Q: What does LAK on r2SCAN geometries give for an O atom (bonded to 2 In and 1 Zn; 3.75 Å from the defect) at interstitial H (charge -1; as a hydroxyl; nearest metals In at 2.6 Å, In at 2.7 Å, Ga at 2.8 Å, In at 2.8 Å and In at 3.0 Å) in amorphous InGaZnO4 (cooled at 270 K/ps) (remark: such values missed their lab check; a learned potential made the glass; metals trap two of the electrons, and in HSE06 such forms are almost never as stable as charge +1; includes a lasting rearrangement of the glass)?
A: The ¹⁷O quadrupole coupling constant (C_Q) is 4.17 MHz.